Q: What does r2SCAN give for Sr2CuGe2Si (Fmmm)?
A: The permittivity at 633 nm (ε1) is 12 and the permittivity at 633 nm (ε2) is 17.

Q: What does r2SCAN give for La4PdPt2 (C2/m)?
A: The permittivity at 633 nm (ε1) is -2.9 and the permittivity at 633 nm (ε2) is 14.